## MnFe<sub>4</sub>Si<sub>3</sub> (Amm2, orthorhombic)
r²SCAN results
Bader partial charge averaged over Mn sites: 0.53 e
Bader partial charge averaged over Fe sites: 0.02 e
Bader partial charge averaged over Si sites: -0.20 e

## C<sub>13</sub>H<sub>12</sub>ClNO<sub>2</sub> (P-1, triclinic)
r2SCAN+rVV10 results
Bader partial charge averaged over C sites: 0.25 e
Bader partial charge averaged over H sites: 0.05 e
Bader partial charge averaged over O sites: -1.18 e
Bader partial charge averaged over N sites: -1.30 e
Bader partial charge averaged over Cl sites: -0.24 e

## NaCl-type strontium sulphide
r2SCAN+rVV10 results
Bader partial charge averaged over Sr sites: 1.52 e
Bader partial charge averaged over S sites: -1.52 e

## Cr<sub>3</sub>FeAs<sub>4</sub> (P2/m, monoclinic)
r²SCAN results
Bader partial charge averaged over Cr sites: 0.97 e
Bader partial charge averaged over Fe sites: 0.68 e
Bader partial charge averaged over As sites: -0.90 e

## Ca8Cu2Ga (Cm)
r²SCAN results
Bader partial charge averaged over Ca sites: 1.09 e
Bader partial charge averaged over Cu sites: -2.92 e
Bader partial charge averaged over Ga sites: -2.89 e

## tetragonal Pd5AuTe (No. 123)
r²SCAN results
Bader partial charge averaged over Pd sites: -0.05 e
Bader partial charge averaged over Au sites: -0.19 e
Bader partial charge averaged over Te sites: 0.43 e

## Ba4GeBi (C2/c)
r²SCAN results
Bader partial charge averaged over Ba sites: 0.98 e
Bader partial charge averaged over Ge sites: -1.95 e
Bader partial charge averaged over Bi sites: -1.96 e

## Ba<sub>2</sub>CaPd<sub>4</sub>Sn<sub>3</sub> (P-4m2, tetragonal)
r²SCAN results
Bader partial charge averaged over Ba sites: 1.26 e
Bader partial charge averaged over Ca sites: 1.31 e
Bader partial charge averaged over Pd sites: -0.93 e
Bader partial charge averaged over Sn sites: -0.05 e

## CuInGa (Pmmm)
r²SCAN results
Bader partial charge averaged over Cu sites: -0.27 e
Bader partial charge averaged over In sites: 0.15 e
Bader partial charge averaged over Ga sites: 0.11 e

## Ag2Zn5Ga (I4mm)
r²SCAN results
Bader partial charge averaged over Ag sites: -0.29 e
Bader partial charge averaged over Zn sites: 0.15 e
Bader partial charge averaged over Ga sites: -0.15 e

## Sr<sub>3</sub>Ge<sub>2</sub>Si<sub>2</sub> (C2/m, monoclinic)
r²SCAN results
Bader partial charge averaged over Sr sites: 1.34 e
Bader partial charge averaged over Ge sites: -1.23 e
Bader partial charge averaged over Si sites: -0.78 e

## Fr2PdH6 (Fm-3m)
r²SCAN results
Bader partial charge averaged over Fr sites: 0.83 e
Bader partial charge averaged over Pd sites: 0.19 e
Bader partial charge averaged over H sites: -0.31 e